Calculated properties

F-covered cubic TaN(100) at a coverage of 15.6 F atoms/nm², starting from the clean surface, 0.77 nm² cell by r2SCAN+rVV10 (remark: a rebuilt layer, which a real surface needn't reach; from a provisional projection; r2SCAN+rVV10's magnetism here may be an artefact; the slab may be too thin; the starting surface has a lower form) => mean F-Ta ICOHP (added F bonded to 2 Ta, with at least one of those over 0.6 Å above it) -3.92 eV, mean F-Ta bond order ICOBI (added F bonded to 2 Ta, with at least one of those over 0.6 Å above it) 0.37